* Al2 Ca1 Ni1 (Cmcm, #63): PBEsol enthalpy of formation -0.5 eV/atom